bond scission of adsorbed SiH2F2 that gives SiHF2* and H* on molybdenum (321) / RPBE//rev-vdW-DF2 (remark: it probably has a faster way to split) / forward activation barrier from the adsorbed reactant 0.03 eV / transition-state level on the energy profile, with the gas-phase reactant as zero -1.32 eV
IrF dissociation step (IrF(a) → Ir(a) + F(a)) on Ir(111) with an existing oxygen adlayer of 7.8 atoms/nm², 1.03 nm² cell / r2SCAN+rVV10//rev-vdW-DF2 (remark: the same calculation in rev-vdW-DF2 missed its lab check on clean surfaces' barriers; the barrier may be too high, as the path starts above the reactants' lowest state) / forward activation barrier from the adsorbed reactant 1.01 eV / reverse reaction barrier with respect to separately adsorbed products 0.74 eV / ΔETS relative to the clean surface (gas-phase reference for both) 0.66 eV
ZnCl2(ads) → ZnCl(ads) + Cl(ads) on Rh(111) at a Zn precoverage of 11.9 nm⁻², 1.01 nm² cell / r2SCAN+rVV10//rev-vdW-DF2 (remark: the same calculation in rev-vdW-DF2 missed its lab check on clean surfaces' barriers; the surface itself rearranges; an adsorbed state may be short-lived; the slab's lower magnetic state isn't used; the top lies below the separated reactants or products) / forward activation barrier from the adsorbed reactant 0.01 eV
bond scission of adsorbed CH3NH that gives CH2NH* and H* on tungsten (110) / optB88-vdW//rev-vdW-DF2 (remark: the same calculation in rev-vdW-DF2 missed its lab check) / forward activation barrier from the adsorbed reactant 0.71 eV